First-principles data

With HSE06 ΔSCF on r²SCAN+rVV10 geometries, we obtain for a surface Si atom (bonded to H and 3 Si; 0.3 Å below the adsorbate-free surface's top heavy atom) beside reacted HF (split into F (on Si) and H (on Si)) on clean Si(100)-p(2×2) surface with asymmetric dimers (coverage 0.85 per nm²) (remark: other products may be lower) a Si 2p3/2 binding energy (referenced to the vacuum level of the adsorbate-free surface, calibrated to one measured line) of 104.36 eV and a Si 2p3/2 binding energy shift relative to the substrate peak of 0.06 eV.

Calculations on a Si atom (in H3OSi; bonded to 2 H and O, and to O of the surface) of the adsorbed product of the step O-SiH2I* + H2O → O-SiH2(OH)* + HI (earlier: SiH2I2 binds at O-H and loses I as HI) on OH-terminated amorphous SiO2 (4.1 OH nm⁻²) (coverage 0.69 per nm²) with r²SCAN ΔSCF on r²SCAN+rVV10 geometries (remark: its lab check passed, but had no case like this; one small patch, and a learned potential made the glass; the surface is metastable, as it has a lower form; the product may have lower forms) yield a Si 2p3/2 binding energy (referenced to the vacuum level of the adsorbate-free surface, calibrated to one measured line) of 107.90 eV, a Si 2p3/2 binding energy shift relative to the substrate peak of -0.96 eV, a Si 2p3/2 initial-state shift vs. the substrate line of -1.28 eV and a final-state term of ΔE_B(Si 2p3/2) relative to the substrate peak of 0.32 eV.